Calculated properties

transition-state theory on ωB97M-V//r²SCAN+rVV10 gives the etch step (*Ge)2(*GeH)Ge(SH) + H2O(g) → (*Ge)2(*GeH)Ge(OH) + H2S(g) (H2O replacing SH) on Ge(100)-(2×1), with one SH and one H on each dimer, and every SH on the same side of the row (at a site where one Ge atom starts bonded to S at 2.26, Ge at 2.45, Ge at 2.46, Ge at 2.50 Å, 1.28 nm² cell) (remark: r2SCAN+rVV10 missed its lab check on barriers) a base-10 logarithm of the forward rate per unoccupied site in s⁻¹, from the gas at 1 Torr, 25 °C of -13.8, a base-10 logarithm of the forward rate per unoccupied site in s⁻¹, from the gas at 1 Torr, 250 °C of -7.1, a base-10 logarithm of the forward rate per unoccupied site in s⁻¹, from the gas at 1 Torr, 600 °C of -3.4, a log10 of the rate constant (s⁻¹) from the adsorbed state at 25 °C of -9.8, a log10 of the rate constant (s⁻¹) from the adsorbed state at 250 °C of -0.6 and a log10 of the rate constant (s⁻¹) from the adsorbed state at 600 °C of 4.2.

PBEsol on HSE06 geometries predicts that a complex of an Y-for-Al substitution and a B-for-Al substitution (Y<sub>Al</sub>–B<sub>Al</sub>) in aluminum nitride (charge -1, spin 1/2, about Cs symmetry, nucleus: Al with 4 N at 1.89 to 1.92 Å, 3.13 Å from the atom with the most spin, mean of 2 alike) (remark: the isotropic part lacks core polarization) has an isotropic hyperfine parameter a for ²⁷Al of 42.3 MHz and a b(²⁷Al) = (A<sub>∥</sub> − A<sub>iso</sub>)/2 of 1.81 MHz.

DFT (r2SCAN) predicts that an O atom (bonded to 2 Ga and 2 Zn; 3.03 Å from the defect) at an O vacancy holding one H (charge -1; as H on metal; the missing O was bonded to 2 In and 2 Zn; nearest metals Zn at 1.7 Å, In at 1.8 Å, Zn at 2.0 Å, In at 2.4 Å and In at 3.5 Å) in amorphous In-Ga-Zn oxide (In:Ga:Zn = 2:1:3) (remark: not checked against measurements; a learned potential made the glass; it may ionize in a larger cell; metals trap two of the electrons, and in HSE06 such forms are almost never as stable as charge +1; without the cell's charged background, about 0.2 eV higher per unit of positive charge; with the core hole its sign may differ) has an O 1s binding energy shift in the initial-state approximation, relative to the O mean in the pristine film of 0.54 eV and an O 1s binding energy shift in the initial-state approximation, relative to the same atom without the defect of 0.10 eV.

optB88-vdW//rev-vdW-DF2 predicts that the reaction Si3H8* → SiH3SiH2* + SiH3* on Si-terminated C54-TiSi2(111) precovered with 4.4 CH3CH(CH3)O per nm² (1.36 nm² cell) (remark: the same calculation in rev-vdW-DF2 missed its lab check on clean surfaces' barriers; the surface itself rearranges; the layer rearranges into a higher form than its reference, and a lower one may exist; an adsorbed state may be short-lived; the layer has a lower arrangement that the search missed; the saddle has no imaginary mode on a rigid slab; counts from the reactant's rearranged layer; the top may be too high, as its layer is in a higher form than the reactant's; the search may have missed a lower arrangement of the layer) has a reverse barrier referenced to the products adsorbed separately of 1.29 eV.

RPBE//rev-vdW-DF2 gives the reaction MoCp2Cl2(g) + 5/4 NH3(g) → Mo(s) + 7/4 CpH(g) + 5/4 HCN(g) + 2 HCl(g) (remark: this method missed its lab check, putting depositions too far uphill) a reaction energy (electronic) of 2.82 eV, a reaction free energy at 200 °C with each gas at 1 bar of 0.28 eV, a reaction free energy at 300 °C with each gas at 1 bar of -0.16 eV and a reaction free energy at 400 °C with each gas at 1 bar of -0.60 eV.

r²SCAN molecular dynamics gives the recoil ejection of SiBr from the surface of Br/Si(100) at a coverage of 5.1 nm⁻² (substrate initially bare with p(2×2) buckled dimers) (SiBr group with 3 Si–Si bonds to the solid and its Si at 2.10 Å below the outermost atom, launched as a whole with 17.2 eV along the outward normal, 1.18 nm² surface cell, T = 0 K, single trajectory) a max. displacement in the slab as the SiBr group gets clear of 0.56 Å.

LAK on r²SCAN geometries predicts that an O atom (bonded to 3 Ga; 2.70 Å from the defect) at an O vacancy with one H 2.9 Å away (charge -1; as H on metal; the missing O was bonded to 3 Ga; the metals nearest to the vacant site are Ga at 1.3 Å, Ga at 1.6 Å, Ga at 2.6 Å, Ga at 3.5 Å and Ga at 3.5 Å) in amorphous Ga<sub>2</sub>O<sub>3</sub> (a-Ga<sub>2</sub>O<sub>3</sub>) (remark: such values missed their lab check; a learned potential made the glass; metals trap two of the electrons) has a ¹⁷O quadrupolar coupling constant C_Q of 4.74 MHz.

DD-r²SCAN predicts that Zn on Al's site next to interstitial H in alpha-Al2O3 (space group R-3c) (net spin 2 μB at charge +2 and 1 μB at charge +1) (remark: it has rearranged away from the named sites) has a (+2/+1) defect level above the top of the valence band of 1.50 eV and a (+2/+1) defect level below the bottom of the conduction band of 8.65 eV.